Calculated properties

Q: What does HSE give for platinum on the silicon site in 4H-silicon carbide (P6$_3$mc, #186) (4H polytype, charge -1, spin 3/2, on the hexagonal site of Si, about C3v symmetry, nucleus: C with 3 Si at 1.84 Å and 1 Pt at 2.07 Å, 2.07 Å from the atom with the most spin, mean of 3 alike)?
A: The smallest-magnitude principal value of the ¹³C hyperfine tensor is 2.36 MHz, the ¹³C hyperfine principal value A$_2$ (intermediate in magnitude) is 2.60 MHz, the largest-magnitude principal component of the carbon-13 HFC tensor is 21.9 MHz and the part of the ¹³C hyperfine constant a$_{iso}$ due to core-electron spin polarization is -9.62 MHz.